r2SCAN+rVV10 run on AmKSe₄Si in #4 finished: m_e* (3° from [101]) = 4.1 m_0, m_e* (18° from [101̄]) = 8.0 m_0, electron effective mass m_e* along the b direction = 10 m_0
r2SCAN+U run on NiO₄TiZn in #91 finished: ab-plane effective electron mass = 2.5 m_0, electron effective mass along [001] = 1.6 m_0
r2SCAN+rVV10 run on Tl3Sc3PaSe8 in R-3m finished: ab-plane effective electron mass = 2.5 m_0, electron effective mass along [001] = 3.9 m_0
r2SCAN+rVV10 run on B₂Cs₂O₆Zr in #166 finished: ab-plane effective electron mass = 0.84 m_0, electron effective mass along [001] = 2.0 m_0
r2SCAN+rVV10 run on (O2)SnF5 in C2 finished: effective mass of electrons at an angle of 5° to the normal of the ab plane = 25 m_0
r2SCAN+U run on Cr₃Li₄MnO₈ in #12 finished: electron effective mass m_e* along the b direction = 1.4 m_0, effective mass of electrons at an angle of 23° to the normal of the ab plane = 33 m_0
r2SCAN+rVV10 run on BeBr₅RbSr in #15 finished: electron effective mass m_e* along the b direction = 0.37 m_0, effective mass of electrons normal to the (100) plane = 0.39 m_0, electron effective mass along [001] = 0.44 m_0
r²SCAN run on CN₂Nd₂O₂ in #164 finished: ab-plane effective electron mass = 0.80 m_0, electron effective mass along [001] = 2.5 m_0